* Fe₂GaB₂ (Cmmm, No. 65): rMS-RPBEl atomic volume 9 Å³ per atom
* GaAl4N2As3 (I-4m2): PET-OMat-S (machine-learned potential) atomic volume 17 Å³ per atom